When full-Heusler AlNbFe2 (100) (Fm-3m, no. 225) (terminated by half a layer of Fe over NbAl) is calculated with r2SCAN meta-GGA, the azimuthally averaged tensile surface stress is 2.8 N/m.